1. InAlO3 (indium aluminum oxide) (R32, No. 155), +1% (10-10) biaxial strain: PET-MAD-S 1.6 (machine-learned potential) strain energy per atom 2.383 meV per atom, mean biaxial stress (tension positive) 3.487 GPa
2. Ir3Ge7 (iridium germanide) (Im-3m, No. 229), uniaxially strained by -0.5% along [001]: PET-MAD-S 1.6 (machine-learned potential) strain energy per atom 0.209 meV per atom, axial stress under uniaxial loading (tensile positive) -0.891 GPa